crystal, system, theory, remark, standard free energy change ΔG° at 25 °C [kJ/mol]
"aqueous conversion of [Al(C5H8NO4)(OH)(H2O)4]⁺ (octahedral, singlet, ligand bound by 1 carboxyl O, protonated at amine N) to [Al(C5H7NO4)(H2O)3]⁺ (octahedral, singlet, ligand bound by 1 amine N and 2 carboxyl O)", "balanced by liquid water; ligand, in any protonation state: L-glutamate", ωB97M-V/SMD//B3LYP-D4 with 12 explicit outer waters and a learned potential's vibrations, not checked against measurements; unsure by about 10 kJ/mol, 9.0
"aqueous conversion of [SbF(OH)2(H2O)] (seesaw, singlet) to [SbF(OH)2] (trigonal pyramidal, singlet)", stoichiometry completed with H₂O(l), r2SCAN-D4/SMD//B3LYP-D4 with no outer waters, not checked against measurements, -5.8
"aqueous conversion of [Cr(C2H6O7P2)(H2O)4]⁺ (octahedral, quartet, ligand bound by 2 phosphoryl O, protonated at alcohol O and phosphoryl O ×2) to [Cr(C2H6O7P2)(H2O)5]⁺ (octahedral, quartet, ligand bound by 1 phosphoryl O, protonated at alcohol O and phosphoryl O ×2)", "balanced by liquid water; ligand, in any protonation state: 1-hydroxyethane-1,1-diphosphonate", LC-ωPBE-D3(BJ)/SMD//B3LYP-D4 with no outer waters, not checked against measurements, 43.6
"aqueous conversion of [InI(H2O)5]²⁺ (octahedral, singlet) to [InI(H2O)6]²⁺ (pentagonal bipyramidal, singlet)", stoichiometry completed with H₂O(l), ωB97M-V/SMD//B3LYP-D4 with no outer waters, not checked against measurements, 16.8
"aqueous conversion of [Ti(C6H5O2)(OH)(H2O)4]²⁺ (octahedral, singlet, ligand bound by 1 phenolic O, protonated at phenolic O) to [TiO(C6H6O2)(H2O)4]²⁺ (octahedral, singlet, ligand bound by 1 phenolic OH, protonated at coordinated phenolic O and phenolic O)", "balanced by liquid water; ligand, in any protonation state: catecholate", ωB97M-V/SMD//B3LYP-D4 with no outer waters, not checked against measurements, 10.8
"aqueous [CdCl2(H2O)4] (oct, singlet) → [CdCl2(H2O)3] (TBP, singlet) conversion", stoichiometry completed with H₂O(l), LC-ωPBE-D3(BJ)/SMD//B3LYP-D4 with no outer waters, not checked against measurements, -11.1
"aqueous conversion of [Zn(CH4N2O)(H2O)5]²⁺ (octahedral, singlet, ligand bound by 1 carbonyl O) to [Zn(CH4N2O)(H2O)4]²⁺ (trigonal bipyramidal, singlet, ligand bound by 1 carbonyl O)", "balanced by liquid water; ligand, in any protonation state: urea", LC-ωPBE-D3(BJ)/SMD//B3LYP-D4 with no outer waters, not checked against measurements, 6.4
"aqueous conversion of [Zr(C2H3O2)(OH)(H2O)6]²⁺ (dodecahedral, singlet, ligand bound by 1 carboxyl O) to [Zr(C2H3O2)(OH)(H2O)4]²⁺ (pentagonal bipyramidal, singlet, ligand bound by 2 carboxyl O)", "balanced by liquid water; ligand, in any protonation state: acetate", r2SCAN-D4/SMD//B3LYP-D4 with no outer waters, not checked against measurements, -15.4